Within ωB97M-V//ωB97X-D3(BJ), gaseous SeMe(NHMe) (name: methyl(methylamido)selenium) is found to have a selenium 4p content of the orbital vacated by vertical electron removal of 92 %, a hydrogen 1s content of the orbital vacated by vertical electron removal of 5 % and a root-mean-square orbital radius r<sub>rms</sub> of the electron removed by vertical ionization of 1.5 Å.
Within ωB97M-V//ωB97X-D3(BJ), gaseous SeOF (name: fluorooxoselenium) is found to have a selenium 4p content of the orbital vacated by vertical electron removal of 58 %, an oxygen 2p content of the orbital vacated by vertical electron removal of 34 %, a fluorine 2p content of the orbital vacated by vertical electron removal of 6 % and a root-mean-square orbital radius r<sub>rms</sub> of the electron removed by vertical ionization of 1.5 Å.